Simulation summary

Br1 Cl2 O1 Ta1 (space group C2/m), Cl-site S (S_Cl) (2-fold site), 1 out of 12 by r2SCAN+D3(BJ) → net spin moment of the cell 1 μB, largest spin moment on one atom 0.714 μB
ordered Cd0.75Zn0.25S (space group P3m1), S-site As (As_S) (site 5 of 8), 1 out of 24 by DFT-r2SCAN → net spin moment of the cell 1 μB, largest spin moment on one atom 0.339 μB
Cl3 H1 Mn1 (space group P-1), neutral Cl vacancy (V_Cl) (site 2 of 3), 30-atom simulation cell by r2SCAN+rVV10 (remark: not the ground state) → net spin moment of the cell 29 μB, largest spin moment on one atom 4.534 μB
wurtzite BeO (space group P63mc), Ni substituting for Be, 1 in 36 by mBEEF → net spin moment of the cell 2 μB, largest spin moment on one atom 1.608 μB
Ni1 Sb2 Y6 (space group P-62m), neutral Y self-interstitial (Y_i), 27-atom simulation cell by DFT (LDA) (remark: doubtful) → net spin moment of the cell 0.000 μB
ordered GaP0.25As0.75 (space group P3m1), neutral As vacancy (V_As) (site 2 of 6), 48-atom simulation cell by r2SCAN+D3(BJ)-ATM (remark: doubtful) → net spin moment of the cell 1 μB, largest spin moment on one atom 0.110 μB
Fe3 Li4 Nb1 O12 (space group P2), neutral Li antisite on the Fe site (Li_Fe) (site 3 of 3), 40-atom simulation cell by DFT-PBEsol (remark: not the ground state) → net spin moment of the cell 13 μB, largest spin moment on one atom 2.134 μB
Al5 As4 In1 P2 (space group P3m1), neutral In vacancy (V_In), 48-atom simulation cell by vdW-DF2 → net spin moment of the cell 1.069 μB, largest spin moment on one atom 0.543 μB
w-BN, N-site Cl (Cl_N), with 4.17% chlorine by DFT-PBEsol (remark: doubtful: the cell's symmetry or starting geometry may have kept it from a lower structure) → net spin moment of the cell 0.377 μB, largest spin moment on one atom 0.032 μB
Ga1 Se1 (space group P-6m2), Ga-site Cr (Cr_Ga) (site 1 of 2), 1 out of 16 by rev-vdW-DF2 → net spin moment of the cell 3.065 μB, largest spin moment on one atom 2.972 μB
Mg1 S3 Zn2 (space group P31m), S-site Cl (Cl_S) (next to 4 Zn), 1 out of 18 by TASK (remark: doubtful: the moment doesn't fit the electron count, so bands are partly filled on this k-mesh) → net spin moment of the cell 0.500 μB, largest spin moment on one atom 0.048 μB
Cd1 Hg5 S6 (space group P1), neutral Hg vacancy (V_Hg) (site 3 of 3), 24-atom simulation cell by DFT (LDA) → net spin moment of the cell 0.001 μB, largest spin moment on one atom 0.000 μB
Nb2 O8 Ti1 Zn1 (space group P2), neutral Ti antisite on the Nb site (Ti_Nb) (4-fold site), 24-atom simulation cell by r2SCAN+D3(BJ)-ATM → net spin moment of the cell 1 μB
Cs1 F6 K1 Se1 (space group P312), neutral H interstitial (H_i), 27-atom simulation cell by PBEsol+D3 → net spin moment of the cell 1 μB, largest spin moment on one atom 0.929 μB
Ni1 Pt1 W6 (space group P4/mmm), Ni-site Fe (Fe_Ni), 1 out of 4 by DFT-r2SCAN (remark: doubtful) → net spin moment of the cell 2.778 μB
Ca1 Cu2 O3 (space group Pmmn), Ca-site Co (Co_Ca), 1 out of 8 by DFT-PBEsol (remark: doubtful) → net spin moment of the cell 2.811 μB
As2 O3 (space group C2), As-site Ge (Ge_As), 1 out of 12 by r2SCAN+D3(BJ) → net spin moment of the cell 1 μB, largest spin moment on one atom 0.141 μB
BiGaO3 (space group Pmc21), Ge substituting for Bi, 1 in 6 by DFT-PBEsol → net spin moment of the cell 1 μB, largest spin moment on one atom 0.170 μB
B2 Ba2 O6 Sr1 (space group R-3m), Sr-site Y (Y_Sr), 1 out of 4 by v2-sregTM (remark: doubtful) → net spin moment of the cell 0.193 μB, largest spin moment on one atom 0.004 μB
cubic BaSnO3 (space group Pm-3m), Sn-site Lu (Lu_Sn), 1 out of 8 by DFT-PBEsol (remark: doubtful) → net spin moment of the cell 0.263 μB, largest spin moment on one atom 0.022 μB
W2Fe3Al2 (space group R3m), Co substituting for Fe (site 3 of 3), 1 in 12 by mBEEF (remark: doubtful: the moment doesn't fit the electron count, so bands are partly filled on this k-mesh) → net spin moment of the cell 0.778 μB, largest spin moment on one atom 1.258 μB
As1 I6 K1 Na2 (space group R3), As-site Ge (Ge_As), 1 out of 4 by N12 → net spin moment of the cell 1.005 μB, largest spin moment on one atom 0.147 μB
Ba3Fe3Si2NbO14 (space group P321), Ga substituting for Si, 1 in 4 by DFT-PBEsol (remark: not the ground state) → net spin moment of the cell 29 μB, largest spin moment on one atom 3.667 μB
K1 Li1 S1 (space group P6_3/mmc), S-site Cl (Cl_S), 1 out of 8 by r2SCAN+D4 (remark: doubtful) → net spin moment of the cell 0.110 μB, largest spin moment on one atom 0.004 μB
Cr1 Cu1 O2 (space group Cmcm), neutral Cu vacancy (V_Cu), 32-atom simulation cell by DFT-r2SCAN (remark: doubtful: the moment doesn't fit the electron count, so bands are partly filled on this k-mesh) → net spin moment of the cell 0.751 μB, largest spin moment on one atom 2.555 μB
SnTeS4, Bi substituting for Sn in a sheet, 1 in 12 by HISS (remark: doubtful) → net spin moment of the cell 1 μB
C2 Ga2 Ta1 V3 (space group P3m1), vanadium-site Fe (Fe_V) (site 1 of 3), with 16.7% iron by LAK (remark: doubtful) → net spin moment of the cell 2.8 μB
Lu1 O4 Ta1 (space group P2_1/c), neutral Lu vacancy (V_Lu), 48-atom simulation cell by r2SCAN+rVV10 → net spin moment of the cell 3 μB, largest spin moment on one atom 0.746 μB
Mg3 O8 V2 (space group Cmce), Mg-site Na (Na_Mg) (site 2 of 2), 1 out of 6 by DFT-r2SCAN → net spin moment of the cell 1 μB, largest spin moment on one atom 0.228 μB
H6 Li1 Na1 Si1 (space group P312), neutral H vacancy (V_H), 72-atom simulation cell by DFT-r2SCAN → net spin moment of the cell 1 μB, largest spin moment on one atom 0.048 μB
Mo3 Ni2 O8 (space group P6_3mc), Ni-site Zn (Zn_Ni) (6-fold site), 1 out of 4 by DFT-PBEsol → net spin moment of the cell 6 μB, largest spin moment on one atom 1.480 μB
Pt1 S6 Se2 Sn3 (space group P3m1), Se-site Sb (Sb_Se) (next to 3 Pt), 1 out of 6 by rVV10 (remark: doubtful) → net spin moment of the cell 0.233 μB, largest spin moment on one atom 0.028 μB